compound & space group & system & functional & result \\
\hline
SnGe5N8 & Pm & -3.6% biaxial strain in the (001) plane & r2SCAN & d$_{max}$ from Sn to its first coordination shell 2.026 Å; strain component in the direction normal to (001) 2.518 % \\
GeSi4C4Sn & Imm2 & +3% biaxial strain in the (001) plane & PBEsol & d$_{max}$ from Sn to its first coordination shell 2.170 Å; strain component in the direction normal to (001) -2.820 % \\
GeSi3C3Sn & C2 & +4.5% biaxial strain in the (001) plane & PBEsol & d$_{max}$ from Sn to its first coordination shell 2.535 Å; strain component in the direction normal to (001) -2.744 % \\
Cu$_2$SnS$_3$ & Cc & under biaxial strain of -2% in the (001) plane & PBE & d$_{max}$ from Sn to its first coordination shell 2.545 Å; strain component in the direction normal to (001) 1.522 % \\
ordered Si$_{0.5}$Sn$_{0.5}$ & Cm & +0.75% uniaxial deformation along [010] & r2SCAN & d$_{max}$ from Sn to its first coordination shell 2.823 Å; mean ε$_{trans}$ -0.158 % \\
ordered Sn$_{0.5}$Ge$_{0.5}$ & C2/m & under biaxial strain of +2.25% in the (001) plane & PBEsol & d$_{max}$ from Sn to its first coordination shell 3.659 Å; strain component in the direction normal to (001) -1.589 % \\
Ni$_3$Sn$_2$Sb$_2$ & Cm & under biaxial strain of -2% in the (001) plane & LDA & d$_{max}$ from Sn to its first coordination shell 2.913 Å; strain component in the direction normal to (001) 2.135 % \\
SnGe2Si3N8 & Pm & +2% uniaxial strain along [010] & PBE & d$_{max}$ from Sn to its first coordination shell 2.026 Å; mean ε$_{trans}$ -0.339 % \\
ordered Sn$_{0.25}$Ge$_{0.75}$Se & C2/m & under biaxial strain of -0.5% in the (001) plane & r2SCAN & d$_{max}$ from Sn to its first coordination shell 2.954 Å; strain component in the direction normal to (001) 0.249 % \\
Ge2SnSiO8 & Immm & -2.4% biaxial strain in the (010) plane & PBEsol & d$_{max}$ from Sn to its first coordination shell 2.008 Å; strain component in the direction normal to (010) 0.971 % \\
Ba2TiSnO6 & Pmm2 & -0.5% biaxial strain in the (010) plane & PBEsol & d$_{max}$ from Sn to its first coordination shell 2.093 Å; strain component in the direction normal to (010) 0.323 % \\
Sn2GeSiO8 & Cmmm & - & PBE & d$_{max}$ from Sn to its first coordination shell 2.108 Å \\
ordered SnS$_{1.25}$Se$_{0.5}$Te$_{0.25}$ & Cm & under biaxial strain of +2.25% in the (001) plane & r2SCAN & d$_{max}$ from Sn to its first coordination shell 2.903 Å; strain component in the direction normal to (001) -1.038 % \\
Sr$_2$HfSnO$_6$ & C2/m & pressure: 3 GPa & PBE & d$_{max}$ from Sn to its first coordination shell 2.077 Å; ΔV/V$_0$ -1.905 % \\
Sn$_5$Si$_6$ & C2/c & pressure: 6 GPa & PBEsol & d$_{max}$ from Sn to its first coordination shell 3.231 Å; ΔV/V$_0$ -7.544 % \\
ordered Sn$_{1.5}$Ge$_{0.5}$SiN$_4$ & Pm & under biaxial strain of +1.5% in the (100) plane & PBE & d$_{max}$ from Sn to its first coordination shell 2.150 Å; strain component in the direction normal to (100) -1.405 % \\